Simulation summary

Formula, Space group, Case, Theory, Remark, Result
Si, -, "point defect H_i, net spin 0 μB at charge +1 and 1 μB at charge 0", r2SCAN, one charge is never the lowest (negative U); such energies were too low in their lab check, "vertical luminescence energy for conduction-band electron capture, initial defect charge +1 0.12 eV; vertical electron photoionization energy of the defect in charge state 0 0.19 eV; vertical PL energy, valence band hole captured by the defect at q = 0 0.58 eV; vertical valence-band-to-defect transition energy, initial charge +1 0.65 eV"
CuAu-I ordered InGaAs2, P-4m2, "Pt on Ga's site, net spin 1 μB at charge 0 and 0 μB at charge -1", r2SCAN, one charge would lose its carrier to a band; such energies were too low in their lab check, "vertical PL energy, valence band hole captured by the defect at q = -1 0.27 eV"
monoclinic HfO2, P21/c, "F on O's site next to a vacancy of O, on the O site with 4 Hf neighbours at a mean 2.20 Å and the O site with 3 Hf neighbours at a mean 2.08 Å, net spin 0 μB at charge -1 and 1 μB at charge -2", DD-r2SCAN, a lower electronic state was found; the host also self-traps holes; such values missed their lab check, "vertical PL energy, valence band hole captured by the defect at q = -2 5.21 eV"
wurtzite GaN, P63mc, "interstitial Rh, net spin 1 μB at charge 0 and 0 μB at charge -1, in a metastable form at charge 0", HISS, such values missed their lab check, "vertical luminescence energy for conduction-band electron capture, initial defect charge 0 0.14 eV; vertical electron photoionization energy of the defect in charge state -1 1.66 eV; vertical PL energy, valence band hole captured by the defect at q = -1 2.39 eV; vertical valence-band-to-defect transition energy, initial charge 0 3.92 eV"
C, No. 227, "point defect Os_C, net spin 1 μB at charge +1 and 0 μB at charge 0", r2SCAN, one charge would lose its carrier to a band; such energies were too low in their lab check, "vertical luminescence energy for conduction-band electron capture, initial defect charge +1 4.33 eV"
beta-Si3N4, No. 176, "point defect Rh_Si, net spin 3 μB at charge -2 and 2 μB at charge -3, in a metastable form at charge -3", HISS, one charge is never the lowest (negative U); such values missed their lab check, "vertical luminescence energy for conduction-band electron capture, initial defect charge -2 0.34 eV; vertical electron photoionization energy of the defect in charge state -3 1.82 eV; vertical PL energy, valence band hole captured by the defect at q = -3 4.81 eV; vertical valence-band-to-defect transition energy, initial charge -2 6.29 eV"
4H-SiC, No. 186, "Ga_Si–Va_C center, on the hexagonal site of Si and the quasi-cubic site of C, net spin 0 μB at charge +1 and 1 μB at charge 0", HISS, such values missed their lab check, "vertical luminescence energy for conduction-band electron capture, initial defect charge +1 0.74 eV; vertical electron photoionization energy of the defect in charge state 0 1.80 eV; vertical PL energy, valence band hole captured by the defect at q = 0 1.88 eV; vertical valence-band-to-defect transition energy, initial charge +1 2.94 eV"
hexagonal La2O3, P-3m1, "vacancy of O, on the O site with 6 La neighbours at a mean 2.73 Å, net spin 1 μB at charge +1 and 0 μB at charge 0", HSE06, the host also self-traps holes; such energies were too low in their lab check, "vertical PL energy, valence band hole captured by the defect at q = 0 3.48 eV; vertical valence-band-to-defect transition energy, initial charge +1 4.77 eV"